[r2SCAN] diamond cubic Si, oxygen in an interstitial position adjacent to nitrogen in an interstitial position (Oᵢ–Nᵢ), charge +1, Cs symmetry, local vibrational mode: the highest of 6: fraction of the mode's kinetic energy localized on the defect's N atom = 0.82, kinetic energy distribution (KED) fraction for one silicon atom 1.75 Å from the defect's nitrogen = 0.06, fraction of the mode's kinetic energy localized on the defect's O atom = 0.05, kinetic energy distribution (KED) fraction for one silicon atom 1.72 Å from the defect's nitrogen = 0.04, kinetic energy distribution (KED) fraction for one silicon atom 1.74 Å from the defect's nitrogen = 0.03, angular deviation from ⟨111⟩ of the motion of the nitrogen atom in the defect = 10 degrees